Calculated properties

Formula; Space group; Case; Functional; Calculated energy band gap [eV]
Bi2Ge2S5; P-3m1; under biaxial strain of +2.4% in the (0001) plane; r²SCANh; 0.83
InAl3S4; P63mc; +3% biaxial strain in the (0001) plane; rev-vdW-DF2; 1.13